Simulation summary

According to DFT-r2SCAN, the In2Au3Pd2(100) surface in C2/m (thickness t = 8.6 Å) has a mean nearest-neighbour (NN) spacing of 2.742 angstrom, a slab thickness between the outermost nuclei of 7.537 angstrom and a smallest interatomic separation of 2.616 angstrom.
According to DFT-HSE06, the (010) surface plane of AlNbO4 (aluminium niobate) in C2/c (thickness t = 10.1 Å) has a mean nearest-neighbour (NN) spacing of 1.824 angstrom, a slab thickness between the outermost nuclei of 9.406 angstrom and a smallest interatomic separation of 1.734 angstrom.
At the r2SCAN+D3(BJ) level, a nanosheet of NbS2 (niobium disulphide) in P-6m2 (N = 4 layers) shows a mean nearest-neighbour (NN) spacing of 2.472 angstrom, a distance between the outermost atomic planes of 21.25 angstrom and a mean interlayer distance of 6.045 angstrom.
According to DFT-HSE06, the AlCd2AgS4(100) surface in I-42m (thickness t = 14.3 Å) has a mean nearest-neighbour (NN) spacing of 2.340 angstrom, a slab thickness between the outermost nuclei of 14.69 angstrom and a smallest interatomic separation of 2.193 angstrom.
At the DFT-HSE06 level, the YSO(110) surface in Cmce (thickness t = 5.1 Å) shows a mean nearest-neighbour (NN) spacing of 2.071 angstrom, a slab thickness between the outermost nuclei of 4.543 angstrom and a smallest interatomic separation of 2.007 angstrom.
According to DFT-r2SCAN, the HgSnS2(11-20) surface in P-3m1 (thickness t = 3.6 Å) has a mean nearest-neighbour (NN) spacing of 2.624 angstrom, a slab thickness between the outermost nuclei of 2.553 angstrom and a smallest interatomic separation of 2.412 angstrom.
At the DFT-HSE06 level, the tetragonal AgCsCl2(100) surface (thickness t = 12.4 Å) shows a mean nearest-neighbour (NN) spacing of 2.814 angstrom, a slab thickness between the outermost nuclei of 10.57 angstrom and a smallest interatomic separation of 2.502 angstrom.
According to DFT-r2SCAN, the Ni4CaBaGe2(11-20) surface in P-6m2 (thickness t = 4.1 Å) has a mean nearest-neighbour (NN) spacing of 2.454 angstrom, a slab thickness between the outermost nuclei of 2.755 angstrom and a smallest interatomic separation of 2.288 angstrom.
At the r2SCAN+D3(BJ) level, a nanosheet of SbP (antimony phosphide) in P-1 (N = 4 layers) shows a mean nearest-neighbour (NN) spacing of 2.391 angstrom, a distance between the outermost atomic planes of 18.91 angstrom and a mean interlayer distance of 5.398 angstrom.
According to DFT-PBEsol, the (100) surface of CaCo2BP in I4mm (3.6 Å film) has a mean nearest-neighbour (NN) spacing of 2.148 angstrom, a slab thickness between the outermost nuclei of 2.522 angstrom and a smallest interatomic separation of 1.959 angstrom.
According to DFT-PBEsol, the (10-10) surface plane of Fe (iron) in P6/mmm (thickness t = 4.5 Å) has a mean nearest-neighbour (NN) spacing of 2.377 angstrom and a slab thickness between the outermost nuclei of 3.462 angstrom.
At the DFT-PBEsol level, the BiUTe(100) surface in P4/nmm (thickness t = 10.9 Å) shows a mean nearest-neighbour (NN) spacing of 3.082 angstrom, a slab thickness between the outermost nuclei of 9.211 angstrom and a smallest interatomic separation of 2.991 angstrom.
According to DFT-r2SCAN, the Cu2TlCsCl4(100) surface in I222 (thickness t = 11.1 Å) has a mean nearest-neighbour (NN) spacing of 2.422 angstrom, a slab thickness between the outermost nuclei of 9.789 angstrom and a smallest interatomic separation of 2.109 angstrom.
According to r2SCAN+rVV10, a nanosheet of PbAt2 in P6_3mc (1-layer-thick film) has a mean nearest-neighbour (NN) spacing of 3.313 angstrom, a distance between the outermost atomic planes of 3.948 angstrom and an a-axis length of 4.608 angstrom.
At the DFT-PBEsol level, a (11-20) film of Ti6GaN (about 12 Å thick (on the ordered crystal's own axes), with Zr for the outermost Ti) shows a mean nearest-neighbour (NN) spacing of 2.134 angstrom, a distance between the outermost atomic planes of 10.85 angstrom and a dNN between a substituted site and the rest of the film of 2.101 angstrom.
At the DFT-r2SCAN level, the CuRhScSi2(100) surface in I-4m2 (thickness t = 3.8 Å) shows a mean nearest-neighbour (NN) spacing of 2.321 angstrom, a slab thickness between the outermost nuclei of 3.082 angstrom and a smallest interatomic separation of 2.255 angstrom.
According to rev-vdW-DF2, a nanosheet of Ge2SSe in Pmc2_1 (N = 2 layers) has a mean nearest-neighbour (NN) spacing of 2.480 angstrom, a distance between the outermost atomic planes of 7.998 angstrom and a mean interlayer distance of 5.371 angstrom.
According to DFT-r2SCAN, the (110) surface of CaZr4Zn5 in P4/mmm (7.1 Å film) has a mean nearest-neighbour (NN) spacing of 2.839 angstrom, a slab thickness between the outermost nuclei of 5.593 angstrom and a smallest interatomic separation of 2.737 angstrom.
According to DFT-PBEsol, a (110) film of MnPt2Al (about 12 Å thick, with In for the outermost Al) has a mean nearest-neighbour (NN) spacing of 2.601 angstrom, a distance between the outermost atomic planes of 11.34 angstrom and a dNN between a substituted site and the rest of the film of 2.733 angstrom.
According to DFT-r2SCAN, the Al3RuNb2(10-10) surface in P6_3/mmc (thickness t = 8.9 Å) has a mean nearest-neighbour (NN) spacing of 2.619 angstrom, a slab thickness between the outermost nuclei of 7.705 angstrom and a smallest interatomic separation of 2.487 angstrom.
At the DFT-HSE06 level, the (110) surface plane of K2OsBr6 (potassium hexabromoosmate(IV)) in C2/m (thickness t = 17.6 Å) shows a mean nearest-neighbour (NN) spacing of 2.688 angstrom, a slab thickness between the outermost nuclei of 15.15 angstrom and a smallest interatomic separation of 2.452 angstrom.
According to DFT-PBEsol, a (11-20)-oriented slab of Ga2AuBa (~9 Å thick, indexed on the ordered crystal's axes, outermost Ga replaced by Cd) has a mean nearest-neighbour (NN) spacing of 2.790 angstrom, a distance between the outermost atomic planes of 7.228 angstrom and a dNN between a substituted site and the rest of the film of 2.693 angstrom.
According to DFT-PBEsol, a (100)-oriented slab of Zn2SrAs2 (~8 Å thick, indexed on the ordered crystal's axes, outermost As replaced by P) has a mean nearest-neighbour (NN) spacing of 2.517 angstrom, a distance between the outermost atomic planes of 6.181 angstrom and a dNN between a substituted site and the rest of the film of 2.311 angstrom.
According to DFT-PBEsol, the HoKS2(11-20) surface in R-3m (thickness t = 8.0 Å) (remark: not the ground state) has a mean nearest-neighbour (NN) spacing of 2.732 angstrom, a slab thickness between the outermost nuclei of 6.276 angstrom and a smallest interatomic separation of 2.565 angstrom.